{"formula": "O-covered Mo(110) (0.50 ML, threefold sites, 2×1)", "case": "C atom (bonded to 2 F and C, and to Mo of the surface; one of 2 alike) of intact adsorbed hexafluorobutadiene, coverage 0.89 per nm²", "xc": "r²SCAN ΔSCF on r²SCAN+rVV10 geometries", "remark": "not checked against measurements; a bond of the surface opens", "C 1s core-electron binding energy shift (ΔCEBE) from C attached to 2 F and another C in an isolated C4F6 molecule, with the adsorbate-free slab's work function added [eV]": -3.34, "initial-state component of the C 1s binding-energy shift with respect to C bonded to 2 F and another C in the free C4F6 molecule (vacuum-referenced by adding the adsorbate-free surface's work function) [eV]": -0.64, "C 1s final-state shift vs. C bonded to 2 F and one C in gas-phase C4F6 after addition of the adsorbate-free substrate's work function [eV]": -2.70}
{"formula": "0.25 ML O(hcp)/Ru(0001)-(2×2)", "case": "C atom (bonded to 2 H, C and Si) of intact adsorbed Si(nPr)Cl3, coverage 0.99 per nm²", "xc": "RPBE ΔSCF on r²SCAN+rVV10 geometries", "remark": "not checked against measurements; at best metastable, as a reacted form is lower", "core-level C 1s binding-energy shift (relative to C bonded to 2 H, C and Si in gaseous Si(nPr)Cl3, after adding the adsorbate-free surface's work function) [eV]": -1.03}
{"formula": "α-cristobalite SiO2(101) with 4.9 Q³ silanols/nm²", "case": "C atom (in C4H12N2Si; bonded to 2 H and N) of the adsorbed product of the step O-SiH(NMe2)2* + H → O-SiH(NMe2)(NMeCH2)* + H2 (earlier: SiH(NMe2)3 binds at O-H and loses NMe2 as HNMe2), coverage 0.61 per nm²", "xc": "r²SCAN ΔSCF on r²SCAN+rVV10 geometries", "remark": "not checked against measurements; the product may have lower forms; about the mean of a spin-split line", "C 1s core-level shift relative to C bonded to 3 H and N in gas-phase SiH(NMe2)3 [eV]": -0.60, "initial-state component of the C 1s chemical shift with respect to C with one N and 3 H neighbours in tris(dimethylamino)silane vapour [eV]": 0.64, "final-state (screening) part of the C 1s shift (relative to C bonded to 3 H and N in gaseous SiH(NMe2)3) [eV]": -1.24}
{"formula": "(-111)-oriented monoclinic HfO2 after surface hydroxylation (2.3 × 10¹⁴ terminal and 2.3 × 10¹⁴ bridging OH groups/cm²)", "case": "C atom (bonded to 3 H and C) of intact adsorbed BuOH, coverage 0.76 per nm²", "xc": "HSE06 ΔSCF on r²SCAN+rVV10 geometries", "remark": "not checked against measurements", "core-level C 1s binding-energy shift (relative to C bonded to 3 H and C in gaseous BuOH) [eV]": -0.15}
{"formula": "bare Si(100), with buckled dimers (p(2×2))", "case": "C atom (bonded to 3 H and N) of intact adsorbed HNEtMe, coverage 0.85 per nm²", "xc": "HSE06 ΔSCF on r²SCAN+rVV10 geometries", "remark": "not checked against measurements", "core-level C 1s binding-energy shift (relative to C bonded to 3 H and N in gaseous HNEtMe) [eV]": 0.10}
{"formula": "beta-silicon nitride", "case": "C substituting for N next to Mg substituting for Si (C_N–Mg_Si), charge -1, on the N site with 3 Si at 1.73 Å, atom: C with 1 N at 1.67 Å, 2 Si at 1.82 to 1.83 Å and 1 Mg at 2.10 Å, part of the defect", "xc": "PBEsol ΔSCF on r²SCAN geometries", "remark": "such values missed their lab check", "C 1s XPS chemical shift vs. C on the Si site (q = 0) [eV]": -6.43}
{"formula": "hydroxylated (0001) surface of α-Al2O3 with a bridging OH density of 15.3 nm⁻²", "case": "C atom (in C6H6N; bonded to H and 2 C; one of 5 alike) of the adsorbed product of the step OH* + aniline → NHPh* + H2O, coverage 0.73 per nm²", "xc": "r²SCAN ΔSCF on r²SCAN+rVV10 geometries", "remark": "not checked against measurements; the product may have lower forms", "core-level C 1s binding-energy shift (relative to C bonded to H and 2 C in gaseous aniline, 1.39 and 1.40 Å from its heavy neighbours) [eV]": -1.51, "initial-state part of the C 1s shift (relative to C bonded to H and 2 C in gaseous aniline, 1.39 and 1.40 Å from its heavy neighbours) [eV]": -0.53, "final-state (screening) part of the C 1s shift (relative to C bonded to H and 2 C in gaseous aniline, 1.39 and 1.40 Å from its heavy neighbours) [eV]": -0.98}
{"formula": "Ir(111)-(2×2)-O (θ = 1/4, fcc sites)", "case": "C atom (bonded to H, 2 C and Ru, and to Ir of the surface) of intact adsorbed Ru(EtCp)2, coverage 0.98 per nm²", "xc": "r²SCAN ΔSCF on r²SCAN+rVV10 geometries", "remark": "not checked against measurements; partly dissociated, with a bond stretched by over 18%", "ΔE_B(C 1s) after adding the work function Φ of the adsorbate-free surface, relative to C bound to H, 2 C and Ru in gaseous (EtCp)2Ru (1.43, 1.43 and 2.18 Å from its non-H neighbors) [eV]": 0.73, "initial-state part of the C 1s shift (relative to C bonded to H, 2 C and Ru in gaseous Ru(EtCp)2, 1.43, 1.43 and 2.18 Å from its heavy neighbours, after adding the adsorbate-free surface's work function) [eV]": 2.78, "final-state (screening) part of the C 1s shift (relative to C bonded to H, 2 C and Ru in gaseous Ru(EtCp)2, 1.43, 1.43 and 2.18 Å from its heavy neighbours, after adding the adsorbate-free surface's work function) [eV]": -2.05}